First-principles data

| formula | symmetry | case | functional | remark | result |
|---|---|---|---|---|---|
| orthorhombic Ti2WNbO8 | Cmm2 | neutral V_Ti (site 2 of 2), 24-site supercell | DFT (PBEsol) | - | density of states within about 0.4 eV of the Fermi level 0.363 states/eV per atom |
| orthorhombic ordered SnGe1.5Si0.5N4 | Imm2 | - | DFT (LDA) | - | computed widest gap near the Fermi level 0.948 eV; computed gap between filled and empty levels 0.948 eV |
| tetragonal BiHfMg | I4/mmm | Ti_Hf, on 1 of 10 sublattice sites | DFT (PBEsol) | - | substitution energy 0.1 eV |
| tetragonal AgRhMg6 | I4/mmm | (100) slab, 6.8 Å thick | hybrid DFT (HSE06) | doubtful: it includes the strain energy of another functional's geometry | surface energy 0.9 J/m2 |
| Ca2Pt2GaSn3 | Cm | (010) surface, 6.6 Å film | hybrid DFT (HSE06) | - | computed band gap 0.0 eV |
| triclinic CdSn5Te3Se3 | P1 | - | DFT (r2SCAN) | - | volume 30 Å³/atom |
| Pd2Te3 | R-3 | neutral N interstitial, 40-atom cell | r²SCAN+SOC | - | density of states within about 0.4 eV of the Fermi level 0.477 states/eV per atom |
| orthorhombic NiRuTi2Ge2 | Pmn2_1 | (100) slab, 11.4 Å thick | DFT (r2SCAN) | - | surface energy 2.2 J/m2 |
| triclinic TiN3Cl3 | P-1 | Te_Cl (site 2 of 3), on 1 of 12 sublattice sites | DFT (LDA) | doubtful: it includes the strain energy of another functional's geometry | substitution energy 3.2 eV |
| rhombohedral Bi2Sr3 | R-3c | neutral H_i, 30-site supercell | DFT (r2SCAN) | - | largest shift of a host atom 0.523 Å |
| orthorhombic MoTa2N3 | Pmc2_1 | - | optPBE-vdW | - | density of states within about 0.4 eV of the Fermi level 0.427 states/eV per atom |
| monoclinic Ni3CoZr4Si4 | Pm | - | PET-OMat-S (machine-learned potential) | - | formation energy -0.9 eV/atom |